Simulation summary

AsVO4 [Cmcm] by PBE → lattice constant a 5.501 Å, lattice constant b 8.174 Å, lattice constant c 6.442 Å, density 4.354 g/cm³, mean distance to the nearest neighbour 1.764 Å